Calculated properties

| Compound | Symmetry | Method | Remark | Theoretical band gap [eV] |
|---|---|---|---|---|
| TaS₄ | #15 | HSE06 | - | 1.3 |
| SnCrTlTe₄ | #6 | HSE06 | - | 0.0 |
| Np₃CrK₄S₈ | #166 | HSE06 | - | 0.6 |
| CuGdO₂ | #166 | HSE06 | - | 3.9 |
| HfBiSrKO₆ | #216 | HSE06 | - | 3.2 |
| MnMg₂BaSe₄ | #63 | HSE06 | - | 2.5 |
| Au₄SrTe | #216 | r2SCAN | - | 0.0 |
| DyPr₂K₃Te₆ | #12 | HSE06 | 4f levels left out | 1.9 |
| HfMg₂O₄ | #227 | HSE06 | - | 6.1 |
| Ce₂Tl₅F₁₂ | #12 | HSE06 | - | 0.2 |
| Sn₂PdLa₃ | #62 | r2SCAN | - | 0.0 |
| PtNiBi₂O₆ | #146 | HSE06 | - | 2.5 |